Computed values

At the PBE level, BaAgBi [P63/mmc] shows a density of 7.36 g/cm³, an energy above competing phases of -83 meV/atom, a cohesive energy of 3.00 eV/atom and a states at Fermi level of 0.02 per eV per atom.

At the r2SCAN level, NaFe2O4 [No. 2] shows a net magnetic moment of 0.14 μB per atom.